Simulation summary

CoY₂S₂Te₂O₁₄ [P1̄], substitutional hafnium on the yttrium site, 1 of 4 replaced by HSE06 → calculated E_gap (HOMO-LUMO) 2.461 eV, total magnetic moment per cell 5 μ_B, maximum local spin moment 2.688 μ_B
Pb4Cd2Se3Te3 [Cm], Ga substituting for Pb (site 2 of 4), 1 in 12 by PBEsol → calculated E_gap (HOMO-LUMO) 0.000 eV
Sn₅CdTe₆ [C2/m], substitutional bismuth on the tin site (site 1 of 3), 1 of 15 replaced by r2SCAN → calculated E_gap (HOMO-LUMO) 0.000 eV
SnPb₃Se₂Te₂ [P4mm], substitutional antimony on the tin site, 1 of 4 replaced by HSE06 → calculated E_gap (HOMO-LUMO) 0.000 eV
Sn₂Ge₄SeTe₅ [Pm], substitutional gallium on the germanium site (next to 6 Te), 1 of 8 replaced by rMS-RPBEl → calculated E_gap (HOMO-LUMO) 0.000 eV
PtCa₆O₈ [Fm3̄m], neutral lithium interstitial, 30-atom supercell by HSE03 → calculated E_gap (HOMO-LUMO) 1.651 eV, total magnetic moment per cell 1 μ_B, maximum local spin moment 0.578 μ_B
K₂H₂VOF₅ [C2/c], substitutional lead on the vanadium site, 1 of 4 replaced by HSE06 → calculated E_gap (HOMO-LUMO) 1.621 eV, total magnetic moment per cell 5 μ_B, maximum local spin moment 1.637 μ_B
hexagonal WSi2 [P6222], Cr substituting for W, 1 in 9 by PBEsol → calculated E_gap (HOMO-LUMO) 0.000 eV